DFT results

## ruthenium aluminide (No. 221), Zr impurity, rich limits from the elemental reference phases or the onset of spontaneous vacancy formation, neglecting secondary compound phases
r2SCAN results
remark: this method missed its lab check; this route is in doubt
Q (V_Ru mechanism, equilibrium, Ru-rich, from the most stable site): 5.70 eV
equilibrium activation energy Q for diffusion via Al vacancies in the Ru-rich limit, measured from its lowest-energy site: 5.65 eV
equilibrium activation energy Q for diffusion via Ru vacancies in the Al-rich limit, measured from its lowest-energy site: 2.46 eV
Q (V_Al mechanism, equilibrium, Al-rich, from the most stable site): 8.11 eV